When RuSn4 (Ccce) is calculated with PBEsol, the a-axis lattice constant is 6.234 angstrom, the b is 11.79 angstrom, the c is 6.183 angstrom, the density is 8.418 g/cm³, the ⟨dNN⟩ is 2.725 angstrom and the shortest interatomic distance is 2.725 angstrom.
When V_Ge^0 (9-fold site) in Y2Sc4Ge3O2 (I4/mmm) (33 atoms per supercell) is calculated with HISS, the DOS within ~0.4 eV of EF is 0.454 states/eV per atom.
We ran HSE06 on a (100)-oriented Mg3Zn2 surface (Immm) (film thickness 4.4 Å) (remark: doubtful: it includes the strain energy of another functional's geometry) and found that its surface energy is 0.77 J/m^2.
We ran r2SCAN+rVV10+SOC on the (001) surface of Ru5PdGa6 (Immm) (6.4 Å film) and found that its vacuum work function is 4.86 eV.
We ran r²SCAN on Nb2WCu2Al4 (Cm) (remark: doubtful: the cell and its end members may not have kept one structure) and found that its W3Cu2Al4–Nb3Cu2Al4 mixing energy (C2/m endmembers as reference) is -3.363 meV per atom.
When ScZr8 (I4/mmm) is calculated with PBEsol, the computed band gap is 0.00 eV.
When InGa4PSb4 (R3m) is calculated with PBEsol, the elastic modulus C33 is 106.0 GPa, the elastic modulus C44 is 26.39 GPa, the Poisson's ratio (Voigt–Reuss–Hill average) is 0.274, the empirically predicted hardness HV is 4.234 GPa, the longitudinal sound velocity vl (polycrystalline) is 4.080 km s⁻¹ and the vt (polycrystal) is 2.276 km s⁻¹.
We ran HSE06 on Sc2Cu2Sn (P4/mbm) (remark: doubtful: it includes the strain energy of another functional's geometry) and found that its ΔEf is -0.48 eV/atom.
When a (001)-oriented Y2Al surface (Pnma) (film thickness 9.4 Å) is calculated with PBEsol, the ⟨dNN⟩ is 3.018 angstrom, the extent of the slab's atomic coordinates along the surface normal is 7.824 angstrom and the shortest interatomic distance is 2.943 angstrom.
We ran HSE06 on the (110) surface of CoPtCuAl5 (P4mm) (10.0 Å film) (remark: doubtful: it includes the strain energy of another functional's geometry) and found that its surface energy is 1.33 J/m^2.
We ran SevenNet-l3i5 (machine-learned potential) on Cd4SSeTe2 (Amm2) and found that its Hill shear modulus is 12.78 GPa, its E_Hill is 34.61 GPa, its Poisson's ratio (Voigt–Reuss–Hill average) is 0.354, its longitudinal sound velocity vl (polycrystalline) is 3.267 km s⁻¹, its vt (polycrystal) is 1.553 km s⁻¹ and its θD from elastic constants is 163.9 K.
When the (111) face of Cu3Si (tricopper silicide) (Pm-3m) (film thickness 8.3 Å) is calculated with HSE03, the vacuum work function is 4.88 eV.